Calculated properties

An O atom (bonded to 2 In and 1 Ga; 3.56 Å from the defect) at interstitial H (charge -1; as H on metal; nearest metals Zn at 1.7 Å, Ga at 2.0 Å, In at 2.2 Å, In at 2.3 Å and Zn at 2.9 Å) in amorphous multicomponent oxide with In, Ga and Zn cations in a mole ratio of 2:3:1 was studied in HSE06 on r2SCAN geometries (remark: such values missed their lab check; a learned potential made the glass; usually not the lowest form at this charge), where its C_Q(¹⁷O) equals 3.83 MHz.
An In atom (bonded to 5 O; to 6 O without the defect; 2.57 Å from the defect) at an O vacancy (charge 0; the missing O was bonded to 3 In; nearest metals In at 1.6 Å, In at 2.2 Å, In at 2.6 Å, In at 2.8 Å and Ga at 3.0 Å) in a-InGaO (In:Ga = 3:1) was studied in HSE06 on r2SCAN geometries (remark: such values missed their lab check, which had only other elements; a learned potential made the glass), where its ¹¹⁵In nuclear quadrupole coupling constant (C_Q) equals 257 MHz.
One impact of a neutral 25 eV Ar atom on bare monoclinic HfO2(-111) (incident at 30° from the normal, on a line that passes 1.97 Å from O 1.0 Å below the top and 0.48 Å from Hf 1.5 Å below the top, slab at 0 K, depths below the host's highest atom, negative above it) was studied in r2SCAN molecular dynamics (remark: one trajectory, not a mean), where its distance of the incident particle from the nearest target atom 37.4 fs into the simulation equals 1.62 Å, its distance of the incident particle from the nearest target atom 41.6 fs into the simulation equals 1.75 Å, its distance of the incident particle from the nearest target atom 59.2 fs into the simulation equals 3.01 Å, its distance of the incident particle from the nearest target atom 67.3 fs into the simulation equals 3.57 Å, its distance of the incident particle from the nearest target atom 75.4 fs into the simulation equals 4.02 Å and its distance of the incident particle from the nearest target atom 91.6 fs into the simulation equals 4.72 Å.
Within HSE06 (relaxed in HSE06) + transition-state theory with r2SCAN prefactors, interstitial hydrogen in amorphous indium gallium oxide (In:Ga = 1:2) (180-atom sample no. 1) (remark: a learned potential made the glass; the activation energy is too high, to judge by measurements) is found to have a common logarithm of the defect's diffusion coefficient in cm² s⁻¹, charge state +1, 100 °C of -19.1, a common logarithm of the defect's diffusion coefficient in cm² s⁻¹, charge state +1, 200 °C of -15.4, a common logarithm of the defect's diffusion coefficient in cm² s⁻¹, charge state +1, 300 °C of -13.1 and a common logarithm of the defect's diffusion coefficient in cm² s⁻¹, charge state +1, 400 °C of -11.4.
An In atom (bonded to 6 O; 2.93 Å from the defect) at interstitial H (charge +1; as a hydroxyl; nearest metals In at 2.5 Å, Ga at 2.6 Å, In at 2.6 Å, Ga at 2.8 Å and In at 2.8 Å) in a-InGaO (In:Ga = 2:1) was studied in HSE06 on r2SCAN geometries (remark: such values missed their lab check, which had only other elements; a learned potential made the glass), where its ¹¹⁵In nuclear quadrupole coupling constant (C_Q) equals 143 MHz.
Within transition-state theory on ωB97M-V//r2SCAN+rVV10, the reaction O-SiMe2(OMe)* + O3 → O-SiMe(OMe)(OOOMe)* (oxidant's insertion; following O-H* + SiMe2(OMe)2 → O-SiMe2(OMe)* + MeOH; the grafted Si is bonded to one O of the surface) on α-cristobalite SiO$_{2}$(101) surface with a single-silanol density of 4.9 nm⁻² (1.63 nm² cell) (remark: not checked against measurements; a lower path may exist; one determinant describes ozone poorly) is found to have a log k (base 10, s⁻¹) referenced to the adsorbed state, T = 300 °C of -0.2 and a log k (base 10, s⁻¹) referenced to the adsorbed state, T = 400 °C of 1.6.
the HF-aided water scission of the Si-O bond in Si(OH)$_{3}$-OH, in the aqueous phase (3 further explicit waters, etchant at 1 mol/L, an alternative to the lowest path found, associative path) was studied in DLPNO-CCSD(T)/CBS//B3LYP-D4 plus ωB97M-V/SMD solvation (remark: this method missed its lab check), where its Gibbs energy of activation at 25 °C taken as the largest increase from the reactants or any preceding minimum equals 95.5 kJ mol⁻¹.
Within hybrid DFT (HSE06), Ir on Bi's site in Aurivillius-phase SrBi2Ta2O9 in Cmc21 is found to have an emission linewidth at 300 K for electron capture by the +1 charge state of 0.62 eV.
A C atom (bonded to 3 H and N; one of 2 alike) of intact adsorbed HNMe2 on pristine cobalt (0001) substrate (coverage 1.19 per nm²) was studied in r2SCAN ΔSCF on r2SCAN+rVV10 geometries (remark: its lab check passed, but had no case like this), where its BE(C 1s) relative to the Fermi edge with single-line experimental calibration equals 285.67 eV.
A P vacancy defect neighboring Mg on the Ga site (v$_\text{P}$–Mg$_\text{Ga}$) in Ga1 P1 (charge -1, spin 1/2, about Cs symmetry, nucleus: Ga with 4 P at 2.36 to 2.37 Å, 3.98 Å from the atom with the most spin) was studied in hybrid DFT (HSE06) (remark: the isotropic part lacks core polarization), where its ⁶⁹Ga isotropic hyperfine coupling equals 78.8 MHz and its anisotropic part (A∥ − a$_{iso}$)/2 of the ⁶⁹Ga hyperfine interaction equals 3.78 MHz.
the aqueous cleavage of the Sc-O bond of ScCl2(H2O)-OSc(OH)2(H2O) (a cluster model of Sc2O3) by acid hydrolysis with H3O⁺ (3 further explicit waters, etchant at 1 mol/L, hydrolysis) was studied in LC-ωPBE-D3(BJ)/SMD//B3LYP-D4 (remark: this method missed its lab check; the change with temperature is unreliable; the metal has fewer neighbors than in many solids, so may react far more easily than its film; the metal may hold too few waters; ωB97M-V's barriers on metals are below measured ones; forms with a further bridge, which can be much lower, were left out), where its log10 k (Eyring, per bond, k in s⁻¹, 80 °C, 1 M etchant) equals 4.3 and its log10 k (Eyring, per bond, k in s⁻¹, 160 °C, 1 M etchant) equals 5.7.
Within RPBE//r2SCAN+rVV10, the etch step (*Ge)(*GeH)(*Si)SiH + F2(g) → (*Ge)(*GeH)SiHF + *SiF (F2 breaking the Si-Si back bond) on Si$_{0.5}$Ge$_{0.5}$(100)-(2×1):H (one H per dimer atom) (at the Si that starts bonded to H at 1.49, Si at 2.36, Ge at 2.40 and Ge at 2.45 Å, whose 2.36 Å bond breaks, 1.22 nm² cell) (remark: not checked against measurements; one random arrangement of the alloy) is found to have a reaction energy ΔE$_{r}$ (product relative to isolated reactants) of -6.18 eV.